Calculated properties

Compound, Space group, Theory, Remark, ΔE_mix vs. I4/mmm ZrTl₂Ga and I4/mmm HfTl₂Ga [meV/atom]
HfZr₂Tl₆Ga₃, #69, rev-vdW-DF2, doubtful: it includes the strain energy of another functional's geometry, -0.357